Calculated properties

Q: What does r2SCAN+D3(BJ) give for La2CuAuZn4SnGe (Amm2)?
A: The density of states within about 0.4 eV of the Fermi level is 0.372 states/eV per atom and the energy of mixing from La2CuAuZn4Ge2 and La2CuAuZn4Sn2 in the Amm2 structure is -2.318 meV/atom.

Q: What does rVV10 give for SnGe<sub>5</sub>P<sub>6</sub> (Cm)?
A: The density of states within about 0.4 eV of the Fermi level is 0.096 states/eV per atom.

Task: estimate the r²SCAN result for ordered YZn<sub>2</sub>Al<sub>0.5</sub>Ga<sub>1.5</sub> (C222).
Answer: density of states within about 0.4 eV of the Fermi level 0.232 states/eV per atom, highest zone-centre vibration of the computed cell 293.3 cm⁻¹ and energy of mixing from YZn2Ga2 and YZn2Al2 in the I4/mmm structure -0.649 meV/atom

Q: What does v2-sregTM give for Mn2NiPt9 (P-3m1) (+0.8% biaxial strain in the (0001) plane)?
A: The density of states within about 0.4 eV of the Fermi level is 0.918 states/eV per atom, the spin polarisation near the Fermi level is -4.37 % and the largest spin moment on one atom is 3.756 μB.

Task: estimate the PBEsol result for SrAgF4 (I4/mcm) (on the lattice of CaAgF4).
Answer: density of states within about 0.4 eV of the Fermi level 0.454 states/eV per atom

Q: What does LDA give for ScLuN<sub>2</sub> (C2/m)?
A: The density of states within about 0.4 eV of the Fermi level is 0.055 states/eV per atom.

Q: What does optB88-vdW give for Pd<sub>2</sub>LaMgLi (F222)?
A: The density of states within about 0.4 eV of the Fermi level is 0.466 states/eV per atom and the energy of mixing from Mg2LaPd2 and Li2LaPd2 in the I4/mmm structure is -17.40 meV/atom.

Task: estimate the PBEsol result for IrPb (P63/mmc).
Answer: density of states within about 0.4 eV of the Fermi level 0.617 states/eV per atom and highest zone-centre vibration of the computed cell 164.7 cm⁻¹